First-principles data

Li2CrO3 (C2/c, no. 15) by r2SCAN+U → heat of formation -2.25 eV per atom
Pb2PtI6 (P21/c, no. 14) by r2SCAN+rVV10 → heat of formation -0.48 eV per atom
YScSeS (R3m, no. 160) by DFT-PBE → heat of formation -1.83 eV per atom
MnFeCo4AlSi (P4/mmm, no. 123) by DFT-r2SCAN → heat of formation -0.43 eV per atom
sodium periodate (P2/c, no. 13) by DFT-r2SCAN → heat of formation -0.69 eV per atom; vs measured: NaIO4 (I41/a): formation enthalpy -429.3 kJ/mol (298.15 K)
Li2Mg(CO3)2 (R-3, no. 148) by r2SCAN+rVV10 → heat of formation -2.13 eV per atom
cesium tetrafluoroborate (Pnma, no. 62) by r2SCAN0 → heat of formation -3.35 eV per atom; vs measured: formation enthalpy -1887.8 kJ/mol (298 K)
ErCuSn (F-43m) by DFT-PBE → heat of formation -0.59 eV per atom
BaGa2GeSe6 (P3), no spin by HSEsol → heat of formation -0.96 eV per atom
cubic cadmium peroxide by r2SCAN+rVV10 → heat of formation -0.72 eV per atom
K2TcCl6 (P-3m1) by r2SCAN+rVV10 → heat of formation -1.68 eV per atom
LaFeMoO6 (P3, no. 143) by r2SCAN+U → heat of formation -2.43 eV per atom